DFT results

Within DFT-r2SCAN, VFeRhIr [I$\bar{4}$m2] is found to have a formation energy of -0.4 eV per atom.